Computed values

compound & symmetry & method & result \\
\hline
Be2CdTe3 & No. 9 & r2SCAN & cell volume per atom 26.3 Å³ per atom \\
cubic BaO(100)/tetragonal PrSF(001) junction & - & r2SCAN+rVV10 & interface separation energy 0.569 J/m²; smallest cross-interface atomic separation 3.23 Å; interfacial dipole -1.23 eV \\